DFT results

With r²SCAN, we obtain for GdMg2 [Fd-3m] a Re ε_r at 633 nm wavelength of -7.7 and an ε_2 at 633 nm of 13.
With r²SCAN, we obtain for Sr2ZrPt7Ge3 [I-4m2] a strontium electric field gradient (V_zz) of -3.43 ×10²¹ V/m², a η_Q(Sr) of 0.00, a size of the Sr NMR quadrupolar coupling C_Q of 25.3 MHz, a highest pure quadrupole resonance frequency of strontium of 4.21 MHz, a zirconium electric field gradient (V_zz) of -0.77 ×10²¹ V/m² and a η_Q(Zr) of 0.00.